DFT results

Calculations on the band of the rock of CH3 bonded to N (the 2nd highest in wavenumber of 3 such; 3 modes per cell) at the reacting site after the step La-O-H* + Hf(NMe2)4 → La-O-Hf(NMe2)3* + HNMe2 (earlier: LaCp3 binds at O-H and loses Cp as CpH, then H2O replaces the grafted group's Cp with OH, releasing CpH (twice)) on alpha-cristobalite SiO$_{2}$ (101) surface carrying 4.9 × 10¹⁴ single silanols/cm² (computational cell 1.6 nm² in area) with rev-vdW-DF2 (remark: such values missed their lab check in r2SCAN+rVV10; other bonds also changed, which the equation doesn't show; the product may have lower forms) yield an intensity-weighted harmonic frequency ΣI_iω_i/ΣI_i of 1117 cm⁻¹.